Simulation summary

Task: estimate the PBEsol on HSE06 geometries result for the (Sr(Zr)–Si(Zr)) defect complex in monoclinic O2Zr (charge -1, spin 1/2, about C1 symmetry, nucleus: Zr with 7 O at 2.08 to 2.27 Å, 2.27 Å from the atom with the most spin) (remark: this charge is never the stable one; the isotropic part lacks core polarization).
Answer: anisotropic component (A∥ − A_iso)/2 of the ⁹¹Zr hyperfine tensor -0.21 MHz